We ran DFT-r2SCAN on In2Ga2N3As (space group P3m1) (+0.8% uniaxial strain along [0001]) and found that its average lateral strain is -0.208 %.
We ran DFT-r2SCAN on hexagonal niobium(II) sulfide (NbS) (space group P-6m2, #187) (-0.75% uniaxial strain along [1-100]) and found that its average lateral strain is 0.191 %.
When trigonal Hg3ZnS2Se2 (space group P3m1, #156) (-0.5% uniaxial strain along [1-100]) is calculated with DFT-r2SCAN, the average lateral strain is 0.168 %.
When rhombohedral ScHf2Fe9 (space group R-3m, #166) (-3% uniaxial strain along [0001]) is calculated with DFT-PBEsol, the average lateral strain is 0.926 %.
We ran DFT-r2SCAN on trigonal InBPSb (space group P3m1, #156) (-2.4% uniaxial strain along [1-100]) and found that its average lateral strain is 0.460 %.
We ran DFT-HSE06 on trigonal MgPbSnTe3 (space group P3m1, #156) (+3% uniaxial strain along [0001]) and found that its average lateral strain is -0.908 %.
When rhombohedral tantalum disulphide (TaS2) (space group R-3m, #166) (-1% uniaxial strain along [0001]) is calculated with r2SCAN+D3(BJ), the average lateral strain is 0.055 %.
When wurtzite CdS (space group P63mc) (-0.5% uniaxial strain along [1-100]) is calculated with DFT-HSE06, the average lateral strain is 0.176 %.
We ran DFT-HSE06 on rhombohedral CdGa4Sb4S (space group R3m, #160) (+0.8% uniaxial strain along [11-20]) and found that its average lateral strain is -0.185 %.
We ran DFT-r2SCAN on CuAl2-type dichromium boride (-1% uniaxial strain along [001]) and found that its average lateral strain is 0.289 %.
When tetragonal perovskite strontium tin oxide (-1.2% uniaxial strain along [110]) is calculated with DFT-HSE06, the average lateral strain is 0.287 %.
We ran r2SCAN+rVV10 on H2Ca2O3 (space group P-3m1) (+0.8% uniaxial strain along [11-20]) and found that its average lateral strain is -0.169 %.
When hexagonal RbVBr3 (space group P63/mmc, #194) (+1.5% uniaxial strain along [1-100]) is calculated with DFT-r2SCAN, the average lateral strain is -0.287 %.
We ran DFT-r2SCAN on hexagonal close-packed elemental ruthenium (-0.75% uniaxial strain along [11-20]) and found that its average lateral strain is 0.171 %.
We ran DFT-PBEsol on Sc4CoAg3 (space group P4/mmm) (+2.4% uniaxial strain along [001]) and found that its average lateral strain is -1.029 %.
When tetragonal MnFeNi4Ga2 (space group P4/mmm, #123) (+1% uniaxial strain along [001]) is calculated with DFT-r2SCAN, the average lateral strain is -0.433 %.